[SOGGA11] NbPt2 (#71): computed E_gap = 0.00 eV
[r²SCAN] Be2Mg2Se3Te (#160): formation enthalpy = -0.94 eV per atom
[r²SCAN] LuLaO2 (#166): ρλ along the c-axis = 130.8 10⁻¹⁶ Ω m²
[GGA-PBEsol] BaP2 (#141): volume per atom = 23.9 Å3/atom